Simulation summary

r²SCAN+rVV10 predicts that Tl3Pb2BiSe6 in C2/m has a calculated band-gap energy (incl. SOC) of 0.00 eV.
r²SCAN+rVV10 predicts that S₂O₆I₂F₂ in P2₁2₁2₁ has a VB1–VB2 splitting of 0.00 eV.
DFT-r2SCAN gives Ba₂CuZn₂P₃ in P6₃/mmc a mean net atomic charge of Ba from Bader analysis of 1.31 e, a mean net atomic charge of Cu from Bader analysis of -0.01 e, a mean net atomic charge of Zn from Bader analysis of 0.62 e and a mean net atomic charge of P from Bader analysis of -1.28 e.
r²SCAN+U shifted to the HSE06 gap gives Li₁₂Mn₂O₉ in P1 a refractive index at 589 nm for light polarized at 39° to a of 1.77, a refractive index at 589 nm for light polarized at 59° to a of 1.82 and a RI at 589 nm (37° from the c axis) of 1.82.